* Fe1 Ni1 Pd1 Pt1 (I-4m2, #119), (100) slab, 3.8 Å thin film: PBEsol DOS near E_F (about ±0.2 eV) 1.047 states/eV per atom, spin polarization P close to the Fermi level -58.81 %, largest local magnetic moment (spin contribution) 3.214 μB
* S1 Sb2 Y3 (P-3m1, #164), (10-10) slab, 14.4 Å thin film: HSE03 (remark: doubtful) DOS near E_F (about ±0.2 eV) 0.379 states/eV per atom
* Ag1 Cu2 Pt1 (P4/mmm, #123): LDA DOS near E_F (about ±0.2 eV) 0.354 states/eV per atom, avg. Fermi velocity v_F 7.745 10⁵ m/s
* Hf5CuZn4 (P4/mmm), (101) surface, 9.5 Å film: r²SCAN+SOC DOS near E_F (about ±0.2 eV) 0.880 states/eV per atom
* HfNb2TiO8 (Imm2), (010) surface, 10.1 Å film: HISS DOS near E_F (about ±0.2 eV) 0.295 states/eV per atom
* Bi2 Pd5 Sr1 (Immm, #71), (001) slab, 17.2 Å thin film: HSE06 DOS near E_F (about ±0.2 eV) 0.398 states/eV per atom
* Sc4 Sr1 Zn5 (P4/mmm, #123), (110) slab, 4.8 Å thin film: PBEsol DOS near E_F (about ±0.2 eV) 1.372 states/eV per atom
* C2 Hf1 Ta1 (P4/nmm, #129), (101) slab, 9.0 Å thin film: r²SCAN+SOC DOS near E_F (about ±0.2 eV) 0.207 states/eV per atom
* Sc2PBi (R-3m), (11-20) surface, 5.7 Å film: BEEF-vdW DOS near E_F (about ±0.2 eV) 0.719 states/eV per atom
* Se2 Ta1 (R-3m, #166), free-standing 2D crystal, 3-layer: LDA+SOC DOS near E_F (about ±0.2 eV) 0.590 states/eV per atom
* ordered InP0.4Sb0.6 (Immm, #71), (010) slab, 8.7 Å thin film: r²SCAN+SOC DOS near E_F (about ±0.2 eV) 0.558 states/eV per atom
* Mo1 Ru1 (C2, #5), (100) slab, 10.5 Å thin film: PBEsol DOS near E_F (about ±0.2 eV) 1.033 states/eV per atom
* Cr1 Nb4 Si3 (I4/mcm, #140), (101) slab, 6.6 Å thin film: PBEsol (remark: doubtful) DOS near E_F (about ±0.2 eV) 0.771 states/eV per atom, spin polarization P close to the Fermi level -3.16 %, largest local magnetic moment (spin contribution) 2.014 μB
* MgHfNiZn (F-43m), (110) surface, 11.1 Å film: HISS+SOC DOS near E_F (about ±0.2 eV) 0.329 states/eV per atom
* B3 Ir1 (P-6m2, #187), (11-20) slab, 8.7 Å thin film: SG4 DOS near E_F (about ±0.2 eV) 0.422 states/eV per atom
* HfZrTi2As2 (I4mm): PBEsol DOS near E_F (about ±0.2 eV) 0.497 states/eV per atom, VRH shear modulus G 79.08 GPa, modulus of elasticity (Hill average) 202.1 GPa, elastic constant C11 220.6 GPa, elastic constant C12 134.4 GPa, elastic constant C13 92.20 GPa
* C2 In1 Si1 Zr4 (P-6m2, #187), (11-20) slab, 8.3 Å thin film: r2SCAN DOS near E_F (about ±0.2 eV) 0.610 states/eV per atom
* TaCo3 (I4/mmm), (100) surface, 3.6 Å film: BEEF-vdW DOS near E_F (about ±0.2 eV) 1.575 states/eV per atom, spin polarization P close to the Fermi level -35.70 %, largest local magnetic moment (spin contribution) 1.320 μB
* Ag1 Au1 (Pmma, #51), (100) slab, 11.9 Å thin film: PBEsol DOS near E_F (about ±0.2 eV) 0.308 states/eV per atom
* V4GaGeC2 (P-6m2): HSE06 DOS near E_F (about ±0.2 eV) 0.308 states/eV per atom
* Al1 Ca1 Cu1 (Pnma, #62), (100) slab, 10.5 Å thin film: WC DOS near E_F (about ±0.2 eV) 0.476 states/eV per atom
* Ba2 N1 (R-3m, #166), (10-11) slab, 6.7 Å thin film: HSE06 DOS near E_F (about ±0.2 eV) 0.390 states/eV per atom
* Co1 Cu2 (P2/m, #10): HSEsol DOS near E_F (about ±0.2 eV) 0.224 states/eV per atom, spin polarization P close to the Fermi level -8.99 %, largest local magnetic moment (spin contribution) 2.205 μB
* C4 V1 W1 Zr2 (R3m, #160), (11-20) slab, 6.3 Å thin film: HSE12s DOS near E_F (about ±0.2 eV) 0.295 states/eV per atom
* Co1 Cu1 Sn2 (P-3m1, #164), (10-10) slab, 3.4 Å thin film: r2SCAN DOS near E_F (about ±0.2 eV) 0.548 states/eV per atom, spin polarization P close to the Fermi level 12.49 %, largest local magnetic moment (spin contribution) 1.886 μB
* Au1 Ni1 Sb1 (F-43m, #216): MS-B86bl DOS near E_F (about ±0.2 eV) 0.539 states/eV per atom, avg. Fermi velocity v_F 7.438 10⁵ m/s
* Ag1 F6 Te1 (Fm-3m, #225), (110) slab, 9.1 Å thin film: HSE06 DOS near E_F (about ±0.2 eV) 0.173 states/eV per atom
* Fe2Co2Ni (R3m), (11-20) surface, 6.2 Å film: AM05 DOS near E_F (about ±0.2 eV) 1.150 states/eV per atom, spin polarization P close to the Fermi level -68.34 %, largest local magnetic moment (spin contribution) 3.089 μB
* Co1 Hf1 Mn1 Nb1 (F-43m, #216), (110) slab, 8.7 Å thin film: r²SCAN+rVV10 DOS near E_F (about ±0.2 eV) 0.691 states/eV per atom, spin polarization P close to the Fermi level -0.67 %, largest local magnetic moment (spin contribution) 3.600 μB
* Fe1 Pd1 Pt4, (101)-cut slab, about 11 Å thick, with gold in place of the outermost platinum: HSE12s DOS near E_F (about ±0.2 eV) 0.398 states/eV per atom, spin polarization P close to the Fermi level -33.93 %, largest local magnetic moment (spin contribution) 3.828 μB
* Ba1 Ge3 Pd1 (I4mm, #107), (100) slab, 9.1 Å thin film: HSE12s (remark: doubtful) DOS near E_F (about ±0.2 eV) 0.335 states/eV per atom
* TaCo2Ni, (100) film, about 9 Å thick, with Ir for the outermost Co: PBEsol DOS near E_F (about ±0.2 eV) 0.978 states/eV per atom, spin polarization P close to the Fermi level -27.00 %, largest local magnetic moment (spin contribution) 0.875 μB